Q: What does LAK on r2SCAN geometries give for an O atom (bonded to 1 In, 1 Ga and 1 Zn; 3.53 Å from the defect) at an O vacancy with one H 2.7 Å away (charge -1; as H on metal; the missing O was bonded to 1 In and 3 Zn; the metals nearest to the vacant site are In at 1.4 Å, Zn at 2.2 Å, Zn at 2.4 Å, Zn at 3.0 Å and In at 3.2 Å) in amorphous InGaZnO4 (a-InGaZnO4) (remark: such values missed their lab check; a learned potential made the glass; metals trap two of the electrons, and in HSE06 such forms are almost never as stable as charge +1; includes a lasting rearrangement of the glass)?
A: The quadrupole coupling C_Q of ¹⁷O is 3.71 MHz.

Task: estimate the DFT (r2SCAN) result for an O atom (of a hydroxyl; neighbours Ga at 1.99 Å (which has 5 O), Ga at 2.04 Å (5 O), Ga at 2.04 Å (5 O); H at 1.011 Å; 1.01 Å from the defect) at interstitial H (charge -1; as a hydroxyl; nearest metals Ga at 2.4 Å, Ga at 2.5 Å, Ga at 2.6 Å, Ga at 2.6 Å and Ga at 2.9 Å) in amorphous Ga2O3 (a-Ga2O3) (remark: such values missed their lab check; a learned potential made the glass; metals trap two of the electrons; includes a lasting rearrangement of the glass).
Answer: quadrupole coupling C_Q of ¹⁷O -3.82 MHz and field-gradient asymmetry η 0.63

Q: What does LAK on r2SCAN geometries give for an O atom (bonded to 2 In and 2 Ga at 1.90 to 2.32 Å) in amorphous indium gallium oxide with an atomic In:Ga ratio of 1:5 (defect-free, quenched sample 4) (remark: such values missed their lab check; a learned potential made the glass)?
A: The quadrupole coupling C_Q of ¹⁷O is 2.15 MHz.

Task: estimate the LAK on r2SCAN geometries result for an O atom (bonded to 3 In; 3.75 Å from the defect) at an O vacancy holding one H (charge -1; as H on metal; the missing O was bonded to 2 In and 2 Zn; nearest metals Zn at 1.9 Å, In at 1.9 Å, Zn at 2.4 Å, In at 2.6 Å and Zn at 3.0 Å) in amorphous indium zinc oxide with an atomic In:Zn ratio of 1:2 (remark: such values missed their lab check; a learned potential made the glass; it may ionize in a larger cell; metals trap two of the electrons, and in HSE06 such forms are almost never as stable as charge +1).
Answer: quadrupole coupling C_Q of ¹⁷O 3.78 MHz

Q: What does DFT (r2SCAN) give for an O atom (bonded to 1 Ga and 2 Zn; 3.05 Å from the defect) at interstitial H (charge -1; as a hydroxyl; nearest metals Zn at 2.4 Å, Zn at 2.5 Å, Ga at 2.6 Å, Zn at 2.7 Å and Ga at 2.9 Å) in amorphous gallium zinc oxide with an atomic Ga:Zn ratio of 1:1 (remark: such values missed their lab check; a learned potential made the glass; metals trap two of the electrons)?
A: The quadrupole coupling C_Q of ¹⁷O is -4.62 MHz and the field-gradient asymmetry η is 0.78.

Task: estimate the HSE06 on r2SCAN geometries result for an O atom (bonded to 1 In, 1 Ga and 2 Zn; 3.46 Å from the defect) at interstitial H (charge +1; as a hydroxyl; nearest metals Ga at 2.3 Å, Zn at 2.4 Å, Zn at 2.4 Å, Ga at 2.7 Å and Ga at 3.0 Å) in amorphous phase of In-Ga-Zn-O with 1:4:1 cation stoichiometry (remark: such values missed their lab check; a learned potential made the glass).
Answer: quadrupole coupling C_Q of ¹⁷O 2.16 MHz

Q: What does r2SCAN with semicore states give for an O atom (bonded to 2 In and 1 Ga at 1.83 to 2.20 Å) in amorphous phase of In-Ga-Zn-O with 3:2:1 cation stoichiometry (defect-free, quenched sample 3) (remark: such values missed their lab check; a learned potential made the glass)?
A: The quadrupole coupling C_Q of ¹⁷O is 3.86 MHz.

Task: estimate the LAK on r2SCAN geometries result for an O atom (bonded to 4 In at 2.12 to 2.21 Å) in amorphous phase of In-Ga-Zn-O with 10:1:1 cation stoichiometry (defect-free, quenched sample 6) (remark: such values missed their lab check; a learned potential made the glass).
Answer: quadrupole coupling C_Q of ¹⁷O 2.04 MHz

Task: estimate the LAK on r2SCAN geometries result for an O atom (bonded to 2 In and 2 Ga; to 2 In, 2 Ga and 1 Zn without the defect; 3.79 Å from the defect) at an O vacancy with one H 2.1 Å away (charge -1; as H on metal; the missing O was bonded to 2 Ga and 1 Zn; the metals nearest to the vacant site are Ga at 1.6 Å, Zn at 1.9 Å, Ga at 1.9 Å, Ga at 2.7 Å and Zn at 3.4 Å) in amorphous phase of In-Ga-Zn-O with 2:1:1 cation stoichiometry (remark: such values missed their lab check; a learned potential made the glass; it may ionize in a larger cell; metals trap two of the electrons, and in HSE06 such forms are almost never as stable as charge +1; the sign means little, as η is near 1).
Answer: quadrupole coupling C_Q of ¹⁷O -3.08 MHz

Task: estimate the r2SCAN with semicore states result for an O atom (bonded to 2 In and 2 Zn at 2.03 to 2.13 Å) in amorphous phase of In-Ga-Zn-O with 2:1:2 cation stoichiometry (defect-free, quenched sample 6) (remark: such values missed their lab check; a learned potential made the glass; the sign means little, as η is near 1).
Answer: quadrupole coupling C_Q of ¹⁷O -2.79 MHz

Task: estimate the DFT (r2SCAN) result for an O atom (bonded to 2 In, 1 Ga and 1 Zn; to 1 In, 1 Ga and 1 Zn without the defect; 2.62 Å from the defect) at interstitial H (charge -1; as H on metal; nearest metals In at 1.9 Å, In at 2.0 Å, Ga at 3.0 Å, Ga at 3.2 Å and In at 3.4 Å) in amorphous In-Ga-Zn oxide (In:Ga:Zn = 2:3:1) (remark: such values missed their lab check; a learned potential made the glass; the structure isn't a minimum in HSE06; usually not the lowest form at this charge).
Answer: quadrupole coupling C_Q of ¹⁷O 3.04 MHz and field-gradient asymmetry η 0.86

Task: estimate the DFT (r2SCAN) result for an O atom (bonded to 2 Ga and 2 Zn; 3.00 Å from the defect) at an O vacancy holding one H (charge -1; as H on metal; the missing O was bonded to 1 In, 1 Ga and 2 Zn; nearest metals Zn at 1.9 Å, Zn at 2.0 Å, Ga at 2.0 Å, In at 2.2 Å and Zn at 2.8 Å) in amorphous In-Ga-Zn oxide (In:Ga:Zn = 1:3:6) (remark: such values missed their lab check; a learned potential made the glass; it may ionize in a larger cell; metals trap two of the electrons, and in HSE06 such forms are almost never as stable as charge +1).
Answer: quadrupole coupling C_Q of ¹⁷O 3.79 MHz and field-gradient asymmetry η 0.46